DFT results

When Cd hopping between interstitial positions in ZrC (zirconium(IV) carbide) (space group Fm-3m) is calculated with DFT-r2SCAN, the cadmium Bader net charge in the minimum-energy state is -0.41 e, the magnetic moment of the cadmium atom in the minimum-energy configuration is 0 μB, the relaxation volume in the lowest-energy state is 28.3 Å^3, the closest Cd-C contact in the lowest-energy structure is 2.51 angstrom and the closest Cd-Zr contact in the lowest-energy structure is 2.61 angstrom. We ran DFT-r2SCAN on Cd substituting for N in NbN (niobium(III) nitride) (space group P-6m2) (remark: a structure wasn't relaxed in its final electronic state) and found that its Bader charge on Cd is -0.55 e, its Cd magnetic moment is 0.26 μB, its defect relaxation volume is 18.6 Å^3, its minimum Cd-Nb distance is 2.43 angstrom and its minimum Cd-N distance is 2.93 angstrom. We ran r2SCAN+rVV10 on one Cd atom on free-standing monolayer 1T-PtS2 with one S vacancy in the upper face (where it lands from below) and found that its Bader charge of Cd is 0.42 e, its μ_Cd (Hirshfeld) is 0.00 μB, its total magnetization is 0.0 μB and its minimum Cd–S distance is 2.85 angstrom. We ran DFT-r2SCAN on Cd substituting for Ta in TiTaN2 (space group I41/amd) (atomically ordered alloy) and found that its Bader charge on Cd is 1.14 e, its Cd magnetic moment is 0 μB, its defect relaxation volume is 5.7 Å^3 and its minimum Cd-N distance is 2.26 angstrom. When Cd substituting for N in Ta4N3 (space group I4/mmm) (vacancy-ordered rock-salt structure, lowest-energy inequivalent site) is calculated with DFT-r2SCAN, the Bader charge on Cd is -0.98 e, the Cd magnetic moment is 0 μB, the defect relaxation volume is 18.6 Å^3, the minimum Cd-Ta distance is 2.49 angstrom and the minimum Cd-N distance is 3.11 angstrom. When Cd on C's site in W2C (space group P-31m) (the lowest of the inequivalent sites) is calculated with DFT-r2SCAN, the Bader charge on Cd is -0.09 e, the Cd magnetic moment is 0 μB, the defect relaxation volume is 14.7 Å^3, the minimum Cd-W distance is 2.48 angstrom and the minimum Cd-C distance is 2.88 angstrom. When one Cd atom on suspended single-layer 1H-WSe2 with two adjacent Se2 double vacancies, each an empty column (where the atom settles on the sheet) is calculated with r2SCAN+rVV10, the Bader charge of Cd is 0.40 e, the μ_Cd (Hirshfeld) is 0.00 μB, the total magnetization is 0.0 μB, the minimum Cd–W distance is 2.76 angstrom and the minimum Cd–Se distance is 2.83 angstrom.